Calculated properties

| formula | case | functional | remark | binding energy of the occupied level numbered 14 from the HOMO, degenerate sets counted once [eV] | binding energy of the occupied level numbered 15 from the HOMO, degenerate sets counted once [eV] | binding energy of the occupied level numbered 16 from the HOMO, degenerate sets counted once [eV] |
|---|---|---|---|---|---|---|
| gaseous SiH3(NHtBu) | name: (tert-butylamino)silane | G0W0@ωB97X-D3(BJ)//ωB97X-D3(BJ) | not checked against measurements | 22.5 | 24.4 | 27.6 |